DFT results

Crystal; Space group; Case; Functional; Result
Li2MnIrO6 (lithium manganese iridium oxide); C2, #5; -; r²SCAN+U; "Vzz at the Ir nucleus 6.92 ×10²¹ V/m²; EFG asymmetry (Ir) 0.41"
ordered TiFeCoIn0.5Al0.5; P-4m2, #115; -; r²SCAN + spin-orbit coupling; "magnetocrystalline anisotropy coefficient 0.18 MJ/m³; magnetic anisotropy energy (MAE) 0.030 meV per magnetic atom"
V12MnSi3; Pmmm; -; r²SCAN + spin-orbit coupling; "orbital moment μL of Mn for b-axis magnetisation 0.004 Bohr magnetons; orbital magnetic moment of manganese with spins along c 0.004 Bohr magnetons"
V2O5 (vanadium oxide); Pnma, #62; Nb on the vanadium site (Nb_V), 4c site at fractional coordinates (0.37, 0.25, 0.02), chemical potentials from the compound's predicted decomposition products; r²SCAN+rVV10 with HSE06 band edges; defect formation energy ΔHD,q (q = 0, EF = EV) 0.87 eV